Simulation summary

compound; symmetry; theory; result
CuSnF6; P-1; r²SCAN; "Cu-projected mean phonon frequency 213 cm-1; Sn-projected mean phonon frequency 217 cm-1; F-projected mean phonon frequency 302 cm-1"
Fe2GdBaO5; Pmma, orthorhombic; r2SCAN+U; "Ba-projected mean phonon frequency 96 cm-1; Gd-projected mean phonon frequency 120 cm-1; Fe-projected mean phonon frequency 248 cm-1; O-projected mean phonon frequency 372 cm-1"
K2CrH2F8; P21/c; r2SCAN+U; "K-projected mean phonon frequency 122 cm-1; Cr-projected mean phonon frequency 376 cm-1; H-projected mean phonon frequency 1571 cm-1; F-projected mean phonon frequency 281 cm-1"
ZrY6O12; R-3, rhombohedral; r²SCAN; "phonon band centre 316 cm-1; first-moment Debye temperature 605 K; largest phonon band gap 84 cm-1; zero-point energy correction 58.7 meV atom⁻¹; constant-volume specific heat capacity at 298 K 0.471 J/(g K)"
Ti3HfN4; Cmmm, orthorhombic; r²SCAN; "Hf-projected mean phonon frequency 156 cm-1; Ti-projected mean phonon frequency 235 cm-1; N-projected mean phonon frequency 521 cm-1"
tetragonal spinel Mn2CdO4; -; r2SCAN+U; "Cd-projected mean phonon frequency 131 cm-1; Mn-projected mean phonon frequency 270 cm-1; O-projected mean phonon frequency 436 cm-1"
Nb4SiTe4; Pbam; r2SCAN+rVV10; "phonon band centre 182 cm-1; first-moment Debye temperature 349 K; largest phonon band gap 24 cm-1; zero-point energy correction 33.8 meV atom⁻¹; constant-volume specific heat capacity at 298 K 0.228 J/(g K)"
orthorhombic CsPbBr3; Pnma; r2SCAN+rVV10; "Cs-projected mean phonon frequency 56 cm-1; Pb-projected mean phonon frequency 63 cm-1; Br-projected mean phonon frequency 83 cm-1"
PtN2O6; P21/c, monoclinic; r2SCAN+rVV10; "Pt-projected mean phonon frequency 148 cm-1; N-projected mean phonon frequency 916 cm-1; O-projected mean phonon frequency 530 cm-1"
La3B2N4; Immm; r²SCAN; "La-projected mean phonon frequency 131 cm-1; B-projected mean phonon frequency 698 cm-1; N-projected mean phonon frequency 460 cm-1"
Np2SrF12; I4/mcm, tetragonal; r²SCAN; "Sr-projected mean phonon frequency 142 cm-1; Np-projected mean phonon frequency 143 cm-1; F-projected mean phonon frequency 268 cm-1"
ThCs2F6; Immm, orthorhombic; r²SCAN; "Cs-projected mean phonon frequency 67 cm-1; Th-projected mean phonon frequency 126 cm-1; F-projected mean phonon frequency 239 cm-1"
Au3Nd3Sb4; I-43d, cubic; r2SCAN+rVV10; "Nd-projected mean phonon frequency 104 cm-1; Au-projected mean phonon frequency 87 cm-1; Sb-projected mean phonon frequency 119 cm-1"
NiSi2P3; Imm2, orthorhombic; r²SCAN; "Ni-projected mean phonon frequency 197 cm-1; Si-projected mean phonon frequency 346 cm-1; P-projected mean phonon frequency 326 cm-1"
Ir2CaGe2; I4/mmm, tetragonal; r²SCAN; "Ca-projected mean phonon frequency 164 cm-1; Ir-projected mean phonon frequency 129 cm-1; Ge-projected mean phonon frequency 211 cm-1"
Mo5As4; I4/m, tetragonal; r²SCAN; "Mo-projected mean phonon frequency 192 cm-1; As-projected mean phonon frequency 203 cm-1"
rock-salt MnO; -; r2SCAN+U; "Mn-projected mean phonon frequency 186 cm-1; O-projected mean phonon frequency 347 cm-1"
NbK3S4; Pnma, orthorhombic; r2SCAN+rVV10; "K-projected mean phonon frequency 106 cm-1; Nb-projected mean phonon frequency 223 cm-1; S-projected mean phonon frequency 209 cm-1"
GaInZnSeS3; P1, triclinic; r²SCAN; "Zn-projected mean phonon frequency 144 cm-1; In-projected mean phonon frequency 126 cm-1; Ga-projected mean phonon frequency 182 cm-1; Se-projected mean phonon frequency 155 cm-1; S-projected mean phonon frequency 257 cm-1"
BiOF; Pnma; r2SCAN+rVV10; "Bi-projected mean phonon frequency 108 cm-1; O-projected mean phonon frequency 391 cm-1; F-projected mean phonon frequency 195 cm-1"
Zn2GeTe4; I-42m, tetragonal; r2SCAN+rVV10; "Zn-projected mean phonon frequency 139 cm-1; Ge-projected mean phonon frequency 180 cm-1; Te-projected mean phonon frequency 107 cm-1"
Ba2CaSeO6; Fm-3m; r²SCAN; "Ba-projected mean phonon frequency 109 cm-1; Ca-projected mean phonon frequency 251 cm-1; Se-projected mean phonon frequency 321 cm-1; O-projected mean phonon frequency 413 cm-1"
SrGeMoO5; C2/c; r2SCAN+U; "Sr-projected mean phonon frequency 133 cm-1; Ge-projected mean phonon frequency 300 cm-1; Mo-projected mean phonon frequency 247 cm-1; O-projected mean phonon frequency 435 cm-1"
GaNdBaO4; P212121, orthorhombic; r²SCAN; "Ba-projected mean phonon frequency 104 cm-1; Nd-projected mean phonon frequency 141 cm-1; Ga-projected mean phonon frequency 257 cm-1; O-projected mean phonon frequency 381 cm-1"